Calculated properties

Formula, Symmetry, Case, Functional, Remark, Result
LaY2IrO7, Cmcm, -, SevenNet-0 (machine-learned potential), -, V/N 13.6 A^3/atom
tetragonal Mo8Cr, "I4/mmm, tetragonal", -, HSEsol, -, N(E) within ~0.2 eV of EF 0.441 states/eV per atom
LaScCu2Ni2, P-3m1, -, BEEF-vdW, -, formation energy from the elements -0.31 eV per atom
Sr2WO4, Fmmm, -, DFT-r2SCAN, -, V/N 14.2 A^3/atom
tetragonal CaLa5, "P4/mmm, tetragonal", -, DFT-PBEsol, without LO-TO splitting, highest Γ-point phonon frequency 134 cm-1
Mn2Ni3Si, P63/mmc, "Cu substituting for Si, 1 in 6", DFT-r2SCAN, -, a 4.771 Å; c-axis length 7.326 Å; mean dopant-site bond length (CN = 6) 2.372 Å; relative change in volume per atom 0.280 %
hexagonal Bi2Ge3O9, "P63/m, hexagonal", "Mg on the Bi site (Mg_Bi), 1 of 4 replaced", DFT (LDA), "doubtful: the moment doesn't fit the electron count, so bands are partly filled on this k-mesh", net μ_spin per cell 0.652 Bohr magnetons; largest single-site spin moment (m_max) 0.109 Bohr magnetons
Ag5SnSe6, C2/m, "(010) surface, 11.6 Å film", DFT-HSE06, -, calculated bandgap 0.00 eV
monoclinic Ba2Mg2Ga(0 0 1), "C2/c, monoclinic", t_film = 11.2 Å, r2SCAN+D3(BJ), doubtful: it includes the strain energy of another functional's geometry, γ_surf 0.64 J m⁻²
rhombohedral Ni3C, -, "Br on the C site (Br_C), 1 of 8 replaced", DFT-PBEsol, -, N(E) within ~0.4 eV of EF 0.645 states/eV per atom
orthorhombic YAgS2, "P212121, orthorhombic", "I on the S site (I_S) (site 2 of 2), 1 of 16 replaced", SevenNet-l3i5 (machine-learned potential), -, substitution energy E_sub 0.70 eV
Zr4Au4Al3Ga, P-43m, -, DFT (LDA), -, hole effective mass (harmonic mean over directions) 0.263 m₀
Pd4Cu3In2, C2/m, "(001) surface, 15.9 Å film", DFT-HSE06, doubtful: it includes the strain energy of another functional's geometry, γ_surf 1.25 J m⁻²
orthorhombic TaNbWSi6, "Fmm2, orthorhombic", "neutral W on the Si site (W_Si) (next to 1 Nb, 5 Si, 3 Ta and 1 W), 27-atom supercell", DFT-HSE06, -, N(E) within ~0.4 eV of EF 0.254 states/eV per atom
monoclinic SnGe7, "C2/m, monoclinic", "neutral Ge on the Sn site (Ge_Sn), 32-atom supercell, Ge-rich conditions", DFT-HSE06, doubtful: it includes the strain energy of another functional's geometry, defect formation enthalpy ΔHf 0.09 eV
rhombohedral IrF3(10-10), "R-3c, rhombohedral", t_film = 7.1 Å, DFT-PBEsol, -, calculated bandgap 0.22 eV
AgBSe2, -, "Ge substituting for B in a sheet, 1 in 8", DFT-r2SCAN, -, net μ_spin per cell 1 Bohr magnetons; largest single-site spin moment (m_max) 0.139 Bohr magnetons
orthorhombic MoReS2Te2(1 1 0), "Imm2, orthorhombic", t_film = 10.0 Å, DFT-PBEsol, -, E_vac − E_CBM 4.57 eV
cubic RuCuZn2, "Fm-3m, cubic", -, PET-OMat-S (machine-learned potential), without LO-TO splitting, highest Γ-point phonon frequency 217 cm-1
Mo4N3, Imm2, "O substituting for N (site 2 of 2), 16.7% O", DFT-PBEsol, -, N(E) within ~0.4 eV of EF 0.451 states/eV per atom
Co2NiCu, R3m, "(11-20) surface, 4.9 Å film", DFT-r2SCAN, -, N(E) within ~0.2 eV of EF 0.735 states/eV per atom; spin polarization around the Fermi energy -55.51 %; largest single-site spin moment (m_max) 2.074 Bohr magnetons
KCdAs, P4/nmm, "(100) surface, 4.5 Å film", DFT-PBEsol, -, "calculated direct gap Eg,dir 0.484 eV"
orthorhombic Cd3STe2(0 1 0), "Imm2, orthorhombic", t_film = 13.3 Å, HISS+SOC, -, E_vac − E_CBM 3.93 eV
tetragonal Pd2AuZn3, "P4/mmm, tetragonal", "neutral Zn on the Pd site (Zn_Pd), 24-atom supercell", r2SCAN-L, -, N(E) within ~0.4 eV of EF 0.328 states/eV per atom
Ta5Te2, I4/mmm, "sheet, 2 layers", r2SCAN+D3(BJ)-ATM, -, cleaving energy 0.46 J m⁻²
Au4AgSn, C2/m, "(010) surface, 13.2 Å film", mBEEF, doubtful, N(E) within ~0.2 eV of EF 0.237 states/eV per atom
orthorhombic AgCNS, "Pnnm, orthorhombic", "Bi on the S site (Bi_S), 1 of 8 replaced", DFT-r2SCAN, -, substitution energy E_sub 2.09 eV
tetragonal Y4AgZn, "P4/mmm, tetragonal", "neutral vacancy on the Y sublattice (V_Y) (next to 4 Zn), pure-element reservoirs, 24-atom supercell", DFT-HSE06, doubtful: it includes the strain energy of another functional's geometry, defect formation enthalpy ΔHf 2.06 eV
tetragonal BaGa3Al4, "P4/mmm, tetragonal", "Si on the Ga site (Si_Ga) (8-fold site), 1 of 24 replaced", DFT-r2SCAN, -, N(E) within ~0.4 eV of EF 0.207 states/eV per atom
tetragonal Cs2ZrBr5I, "I4mm, tetragonal", "Ba on the Cs site (Ba_Cs), 1 of 8 replaced", DFT-PBEsol, -, substitution energy E_sub -0.49 eV
trigonal TaMoAs2(10-10), "P-3m1, trigonal", t_film = 5.7 Å, DFT-r2SCAN, -, average nearest-neighbor distance 2.581 Å; film thickness (nucleus to nucleus) 4.990 Å; minimum distance between any two atoms 2.544 Å
CoPd, -, "(10-10) film, about 9 Å thick ({211} on the underlying cubic axes), with Pt for the outermost Pd", TM, -, N(E) within ~0.2 eV of EF 1.211 states/eV per atom; spin polarization around the Fermi energy -52.76 %; largest single-site spin moment (m_max) 1.987 Bohr magnetons